{"compound": "H at an O vacancy near the interface of SiO₂ with Si-strained Si₀.₇₅Ge₀.₂₅(001)", "system": "0.4 Å deep in a-SiO₂, measured from interface 1", "method": "DFT-HSE06", "remark": "one site in one model; one charge is only metastable; its rebonding leaves an atom further out short of a bond; its depth differs with its charge; this method missed its lab check", "thermodynamic charge-state transition energy (0/-1) from the valence band top of Si₀.₇₅Ge₀.₂₅ [eV]": 0.94}